Simulation summary

compound  system  theory  remark  ΔEB(In 1s, initial state) with respect to the pristine-film In average [eV]  In 1s binding energy shift in the initial-state approximation, relative to the same atom without the defect [eV]
amorphous phase of In-Ga-Zn-O with 2:2:1 cation stoichiometry  In atom (bonded to 6 O; 3.75 Å from the defect) at interstitial H (charge -1; as H on metal; nearest metals In at 1.7 Å, Ga at 2.5 Å, Ga at 2.6 Å, Zn at 3.2 Å and Ga at 3.3 Å)  r2SCAN  not checked against measurements; a learned potential made the glass; usually not the lowest form at this charge; includes a lasting rearrangement of the glass; without the cell's charged background, about 0.2 eV higher per unit of positive charge; with the core hole its sign may differ  -0.22  -0.03